Simulation summary

When RhIr2Ga3 in P4/mmm is calculated with r²SCAN, the N(E_F) including spin-orbit coupling is 0.26 per eV per atom. When Hf5Zr2Co2Pd in P4/mbm is calculated with r²SCAN, the N(E_F) including spin-orbit coupling is 0.97 per eV per atom. We ran r²SCAN on Ir2NbSi in Cmcm and found that its N(E_F) including spin-orbit coupling is 0.45 per eV per atom and its cohesive energy including spin-orbit coupling is 6.68 eV/atom. We ran r²SCAN on Rh3Ir3Pt in R-3 and found that its N(E_F) including spin-orbit coupling is 1.08 per eV per atom and its cohesive energy including spin-orbit coupling is 5.74 eV/atom. When Mn3Pt4Ga in I4/mmm is calculated with r²SCAN, the N(E_F) including spin-orbit coupling is 0.20 per eV per atom. When Pd2CuAu in R3m is calculated with r²SCAN, the N(E_F) including spin-orbit coupling is 0.53 per eV per atom. We ran r²SCAN on HfTa6Sn6 in P6/mmm and found that its N(E_F) including spin-orbit coupling is 0.29 per eV per atom. When ZrAgAu in P21/m is calculated with r²SCAN, the N(E_F) including spin-orbit coupling is 0.29 per eV per atom. When Ta4V2C3S3 in C2/c is calculated with r²SCAN, the N(E_F) including spin-orbit coupling is 0.38 per eV per atom and the cohesive energy including spin-orbit coupling is 6.76 eV/atom. When ScHfPd2 in Fm-3m is calculated with r²SCAN, the N(E_F) including spin-orbit coupling is 0.83 per eV per atom. When YAu4Ge2 in Cmmm is calculated with r²SCAN, the N(E_F) including spin-orbit coupling is 0.28 per eV per atom. When Co5Pt2 in C2/m is calculated with r²SCAN, the N(E_F) including spin-orbit coupling is 0.81 per eV per atom and the cohesive energy including spin-orbit coupling is 4.84 eV/atom.